Computed values

## 2H-SiC(10$\bar{1}$0) slab, d$_{slab}$ = 13.3 Å, hydrogen termination
HSE06@PBE results
electron affinity: 2.00 eV

## Ge$_4$H, two-dimensional structure, F substitution at the outermost H sites
DFT (PBEsol) results
ionization energy: 7.02 eV

## CdZnS$_2$ (No. 156), Mn on the Zn site (site 1 of 2), sublattice concentration 1/8
SevenNet-l3i5 (machine-learned potential) results
energy of substitution: 0.30 eV

## hexagonal Pd$_2$Si
PET-OMAD-S (machine-learned potential) results
formation energy per atom: -0.77 eV per atom
experimental value: formation enthalpy = -240 kJ/mol (298 K)

## BiAsO$_4$(001) slab (No. 88), 8.7 Å thin film
LAK results
electron affinity: 4.23 eV

## GeSnO$_4$ (No. 14), neutral Sn monovacancy, supercell of 36 atoms
DFT (PBE) results
net μ$_{spin}$ per cell: 3.926 μ_B
largest local spin magnetic moment μ$_{spin}$: 0.557 μ_B

## wurtzite ZnSe(10$\bar{1}$0) slab, 3.5 Å thin film
r2SCAN meta-GGA results
calculated electronic band gap: 2.79 eV
experimental value: bulk ZnSe (wurtzite, P63mc): band gap = 2.79 eV (300 K, direct, light polarized normal to c, photoconductivity)

## SnPbSSe (No. 160), neutral Sn monovacancy, 28-atom simulation cell, with respect to the elemental phases
rSCAN results
remark: doubtful: it includes the strain energy of another functional's geometry
E$_{form}$: 0.90 eV

## LaNbO$_4$(001) slab (No. 88), 5.7 Å thin film
PET-OMAD-S (machine-learned potential) results
E$_{surf}$: 0.34 J m-2

## CsYHgSe$_3$(110) slab (No. 63), 4.1 Å thin film
HSE06@PBE results
calculated electronic band gap: 2.80 eV
experimental value: bulk CsYHgSe3 (orthorhombic, Cmcm): band gap = 2.54 eV (single crystal, (001) face, measured on (001) crystal face)

## Ga$_4$AlAs$_5$(100) slab (No. 44), 8.1 Å thin film
DFT (PBE) results
calculated electronic band gap: 1.02 eV
experimental value: Al0.2Ga0.8As (alloy, F-43m): band gap = 1.7 eV (film, host layers of quantum well solar cell)

## NbWS3Se (P3m1), Ta substituting for W, 1 in 4
GFN1-xTB (tight binding) results
density of electronic states g(E) within roughly 0.4 eV on either side of the Fermi level: 0.665 states/eV per atom